Computed values

[r²SCAN] C4LuMn4Sc (F222): ΔHf = -0.3 eV/atom
[DFT-LDA] CCrTi (R3m) (remark: doubtful: it includes the strain energy of another functional's geometry): ΔHf = -0.4 eV/atom
[GGA-PBEsol] HfSbTi2 (Cmcm): ΔHf = -0.4 eV/atom
[SOGGA11] Ga5Al3N7P (P3m1): ΔHf = -0.5 eV/atom
[r2SCAN+D3(BJ)] MoS5Se3W2Zr (Pm): ΔHf = -1.0 eV/atom
[r²SCAN] ordered Zr1.5Ti1.5Ir (R32): ΔHf = -0.5 eV/atom
[HSE06+D3(BJ)] PtSe4Te (P-1), ultrathin sheet, 1 layer (remark: doubtful: it includes the strain energy of another functional's geometry): ΔHf = 0.1 eV/atom
[TM] pyrite-type O2Zn (remark: doubtful: it includes the strain energy of another functional's geometry): ΔHf = -0.8 eV/atom; vs observed: formation enthalpy = -300 kJ/mol
[GGA-PBEsol] ordered Ni3Cu2Al0.5Ga0.5 (C2/m): ΔHf = -0.2 eV/atom
[SOGGA] ordered Mg2Sc3Hf0.5Zr0.5 (I4/mmm): ΔHf = 0.0 eV/atom
[GGA-PBEsol] CrFeO6Sr4 (C2/m) (remark: not the ground state; doubtful: it includes the strain energy of another functional's geometry): ΔHf = -2.5 eV/atom
[GGA-PBEsol] KNO2 (P21/c): ΔHf = -1.0 eV/atom; vs observed: KNO2 (phase not stated): formation enthalpy = -88.5 kcal/mol (298 K)
[SG4] Pt4MgGa5 (Cm) (remark: doubtful: it includes the strain energy of another functional's geometry): ΔHf = -0.6 eV/atom
[r²SCAN] ordered Hf0.5Ti0.5WO4 (Cmm2): ΔHf = -2.7 eV/atom
[r2SCAN-L] VW3C4 (Fmm2) (remark: doubtful: it includes the strain energy of another functional's geometry): ΔHf = -0.2 eV/atom
[r²SCAN] ordered KC2N2I0.5Br0.5 (C2/m): ΔHf = 0.0 eV/atom
[GGA-PBEsol] La3TiBi5 (P63/mcm): ΔHf = -0.8 eV/atom
[vdW-DF-C09] LaPd2Sn2 (C2/m): ΔHf = -0.8 eV/atom
[GGA-PBEsol] ordered TiMn4Al0.25Ga0.75 (P-43m): ΔHf = -0.2 eV/atom
[PET-OMAD-S (machine-learned potential)] Ag3GeTe4 (Pmn21): ΔHf = 0.0 eV/atom
[HSE] SrCo2Sb2 (I4/mmm) (remark: doubtful: it includes the strain energy of another functional's geometry): ΔHf = -0.4 eV/atom
[GGA-PBEsol] GdVO4 (I41/amd): ΔHf = -3.1 eV/atom
[DFT-LDA] YSc2In2N5 (C2/m) (remark: doubtful: it includes the strain energy of another functional's geometry): ΔHf = -1.5 eV/atom
[SCAN+rVV10] Al3CoLa3Si2 (P-62m) (remark: doubtful: it includes the strain energy of another functional's geometry): ΔHf = -0.6 eV/atom
[GGA-PBEsol] Ag4CuSc (R3m): ΔHf = -0.1 eV/atom
[r2SCAN+SOC] Sb2Sc6W (P-62m) (remark: doubtful: it includes the strain energy of another functional's geometry): ΔHf = -0.6 eV/atom
[LAK] Nb3S4 (P63/m) (remark: doubtful: it includes the strain energy of another functional's geometry): ΔHf = -1.2 eV/atom
[GGA-PBEsol] Ge5SiTa3 (C2): ΔHf = -0.4 eV/atom
[r2SCAN+D3(BJ)] Se8SnV2Zr (C2): ΔHf = -0.8 eV/atom
[rVV10] CdI2O2Pb2 (C2/m): ΔHf = -1.2 eV/atom
[r2SCAN+SOC] As2MgPd7Sb2 (C2/m) (remark: doubtful: it includes the strain energy of another functional's geometry): ΔHf = -0.4 eV/atom
[HSE] Fe4SiGe3 (Im-3m) (remark: doubtful: it includes the strain energy of another functional's geometry): ΔHf = 0.5 eV/atom